compound  symmetry  system  functional  remark  result
Rh  P6₃/mmc  -  AM05  doubtful  average electron speed at the Fermi level 4.208 10⁵ m/s
ordered Mg₀.₅Zn₀.₅Te  R3̄m  -  LDA  -  average electron speed at the Fermi level 4.513 10⁵ m/s
AgSb₃  Pm3̄m  at the lattice parameters of AgBi₃  r2SCAN  doubtful  average electron speed at the Fermi level 5.989 10⁵ m/s
ZrN  P6₃/mmc  (0001)-plane biaxial strain: +1.5%  LDA  doubtful  average electron speed at the Fermi level 4.764 10⁵ m/s
L12 Pt3Zn  Pm-3m  -  LDA  doubtful  average electron speed at the Fermi level 4.208 10⁵ m/s
AgTi₃  Pm3̄m  -  PBE  doubtful  average electron speed at the Fermi level 1.621 10⁵ m/s
L12 FeNi₃  Pm3̄m  -  PBE  doubtful  average electron speed at the Fermi level 3.441 10⁵ m/s
body-centered cubic Mg  -  -  PBEsol  doubtful  average electron speed at the Fermi level 10.99 10⁵ m/s
WMn2Sn  Fm-3m  +3.6% biaxial strain in the (001) plane, other dimensions held  PBE  -  average electron speed at the Fermi level 2.507 10⁵ m/s; strain energy 54.16 meV/atom; average in-plane normal stress (+ tensile, − compressive) 15.82 GPa
AlPtBa  P6̄m2  -  LAK  doubtful  average electron speed at the Fermi level 3.858 10⁵ m/s
ordered InSb₀.₅P₀.₅  P4mm  -  PBE+D3(BJ)  -  average electron speed at the Fermi level 5.012 10⁵ m/s
PbBi₃  Cm  -  WC  doubtful  average electron speed at the Fermi level 7.538 10⁵ m/s